Computed values

Compound; Space group; Theory; Density of states within about 0.2 eV of the Fermi energy [states/eV per atom]
monoclinic ZrW3Si5; Cm; r²SCAN+rVV10; 0.346